crystal, method, remark, "standard deviation over sites of the filled Kohn-Sham defect level (charge -1, as a hydroxyl beside two trapped electrons) [eV]"
hydrogen interstitial in a-InGaZnO4, HSE06 (relaxed in HSE06), "a learned potential made the glass; not checked against measurements; leaves out levels buried in the valence band; some of its traps are shallow in r2SCAN, and may ionise in a larger cell", 0.41